Calculated properties

rev-vdW-DF2//r2SCAN+rVV10 predicts that the reaction HBr(g) → HBr(surface, split or whole) on initially bare InP(110), after adsorbing 8.2 HBr per nm² (1.47 nm² cell) (remark: r2SCAN+rVV10 missed its lab check on metals; a rebuilt layer, which a real surface needn't reach) has a ΔEr averaged over coverage from 0 to this value of -1.23 eV and an incremental reaction energy, averaged from 6.1 per nm² up to this coverage of -0.92 eV.